Calculated properties

crystal, space group, functional, energy difference ΔE with respect to the zincblende phase [meV atom⁻¹]
ordered Si₀.₅Ge₀.₅, P6̄m2, DFT (r2SCAN), 10.42
B1 AlP, -, RPA@r2SCAN, 366.2